r²SCAN gives a (001) slab of manganese rhodium phosphide (MnRhP) (Pnma, No. 62) (3.5 Å film) (remark: doubtful) a vacuum work function of 4.0 eV. HSE gives PdAg (P-6m2) (remark: doubtful: it includes the strain energy of another functional's geometry) a ΔH_f of -0.1 eV atom⁻¹. r2SCAN+D3(BJ) predicts that GeBiTe3 (P-31m) has a calculated direct band gap of 0.576 eV. r²SCAN predicts that Sn-site In (In_Sn) in potassium tin hydride (KSnH) (P-1, No. 2) (1 in 12) has a lattice parameter along the a axis of 4.653 Å, a lattice constant b of 5.470 Å, a c of 7.101 Å, a mean nearest-neighbor distance d_NN of the dopant site of 1.867 Å and a lattice volume change on a per-atom basis of 0.708 %. LDA gives Si-site In (In_Si) in AlNb4SiC2 (P-6m2, No. 187) (1 in 4) (remark: doubtful: it includes the strain energy of another functional's geometry) a substitution energy of 1.2 eV. HSE06+D3(BJ) gives Sb-site Bi (Bi_Sb) (site 2 of 2) in SbS2 (C2/m, No. 12) (1 in 12) a substitution energy of -0.3 eV. MS0 gives a (001)-oriented ZrRb2Cl2I4 surface (C2/m, No. 12) (6.4 Å film) a VBM depth below vacuum of 6.1 eV. GGA-PBEsol predicts that a (010) slab of gallium aluminum arsenide (Ga2AlAs3) (Cc, No. 9) (3.5 Å film) has an E_surf of 0.5 J m⁻². rMS-RPBEl predicts that a (0001)-oriented intermetallic NbRu3 surface (P63/mmc, No. 194) (4.3 Å film) has a DOS within ~0.2 eV of E_F of 1.255 states/eV per atom. r2SCAN+D3(BJ) predicts that a freestanding sheet of ZrSe2Br2 (P-1, No. 2) (1 layer) has a ΔH_f of -1.3 eV atom⁻¹. r2SCAN+rVV10+SOC predicts that titanium bromide (TiBr2) (C2/m, No. 12) has a calculated band gap of 0.2 eV. r²SCAN gives a (101)-oriented slab of intermetallic Ta4PtNi (about 8 Å thick, with Pd for the outermost Ni) a DOS within ~0.2 eV of E_F of 0.907 states/eV per atom.